DFT results

At the HSE03 level, zirconium tetrachloride (P2/c) shows a computed band gap of 4.59 eV. According to PBEsol+SOC, rock-salt yttrium nitride has a computed gap between filled and empty levels of 0.095 eV.